Crystal & Space group & System & Method & Remark & Substitutional energy [eV] \\
\hline
tantalum disulphide (TaS2) & R-3m & Na incorporated on the Ta sublattice (NaTa), 1/8 substitution & r²SCAN+D3(BJ)-ATM+SOC & doubtful: it includes the strain energy of another functional's geometry & 2.16 \\